Calculated properties

Formula  Space group  Functional  Remark  Highest phonon wavenumber at q = 0 (without LO–TO splitting) [cm⁻¹]
Zr5RhZn4  P4/mmm, tetragonal  PET-OMat-S (machine-learned potential)  without LO-TO splitting  200
AgSnBi  R-3m, rhombohedral  DFT-PBEsol  without LO-TO splitting  160
Zr4RuRh  P4/mmm, tetragonal  DFT-PBEsol  without LO-TO splitting  240
NbCr  Pm-3m, cubic  rVV10  without LO-TO splitting  273
Mo2SSe2Te  Cm, monoclinic  rVV10  without LO-TO splitting  374
CuSnSb  P3m1, trigonal  DFT-PBEsol  without LO-TO splitting  192
Ca4AlSn3  I4/mcm  PET-OMat-S (machine-learned potential)  without LO-TO splitting  245
GaAlNAs  P222_1, orthorhombic  PET-OMAD-S (machine-learned potential)  without LO-TO splitting  531
Ba6PdAg5  Cmmm  DFT-PBEsol  without LO-TO splitting  99
FeIr2  C2/m, monoclinic  DFT-PBEsol  not the ground state; without LO-TO splitting  264
Sr2GeNAs  P2_1/m, monoclinic  PET-MAD-S 1.6 (machine-learned potential)  without LO-TO splitting  648
LuBiO3  Pnma, orthorhombic  SevenNet-0+D3(BJ) (machine-learned potential)  without LO-TO splitting  569
HgZn4Te5  I-4m2, tetragonal  DFT-PBEsol  without LO-TO splitting  194
In3AsSSe2  Pmn2_1, orthorhombic  SevenNet-l3i5 (machine-learned potential)  without LO-TO splitting  273
Ti6N5  C2/m, monoclinic  DFT-PBEsol  without LO-TO splitting  670
Ru5PdGa6  Immm, orthorhombic  DFT-PBEsol  without LO-TO splitting  248
Ba3MgGe2  Ibam  MACE-MPA-0 (machine-learned potential)  without LO-TO splitting  195
In5P2AsSb2  Imm2, orthorhombic  DFT-PBEsol  without LO-TO splitting  315
Ba3Pd2Ag7  R-3m, rhombohedral  PET-MAD-S 1.6 (machine-learned potential)  without LO-TO splitting  183
Hf3RhPd2Al3  P-62m  PET-OMAD-S (machine-learned potential)  without LO-TO splitting  313
In3GaAs2Sb2  C2/m, monoclinic  PET-MAD-S 1.6 (machine-learned potential)  without LO-TO splitting  171
RbCo3O6  C2/m, monoclinic  DFT-PBEsol  without LO-TO splitting  586
PtGaAl4  I41/amd  DFT-PBEsol  without LO-TO splitting  371
KAuCl2  P6_3/mmc, hexagonal  DFT-PBEsol  without LO-TO splitting  364
InGaS2  Cm  rev-vdW-DF2  doubtful: it relaxed to a cell whose proportions differ from the given one's by over 8%; without LO-TO splitting  315
Ag2In3Bi  Fmm2, orthorhombic  SevenNet-l3i5 (machine-learned potential)  without LO-TO splitting  116
LaCuGa  P-62m, hexagonal  DFT-PBEsol  without LO-TO splitting  176
Nb2Ru6B  Fm-3m, cubic  DFT-PBEsol  without LO-TO splitting  684
Ti4WRu3  P4/mmm, tetragonal  DFT-PBEsol  without LO-TO splitting  364
LaPdGa  P-62m, hexagonal  DFT-PBEsol  without LO-TO splitting  188
B5P2AsSb2  C2, monoclinic  PET-MAD-S 1.6 (machine-learned potential)  without LO-TO splitting  736
Zn5S2SeTe2  I-4m2, tetragonal  Stillinger-Weber (force field)  without LO-TO splitting  425